PBE0 predicts that Hg3S2Te (space group Cm) (remark: doubtful: it includes the strain energy of another functional's geometry) has an energy relative to the Imm2 order of 0.003 meV/atom.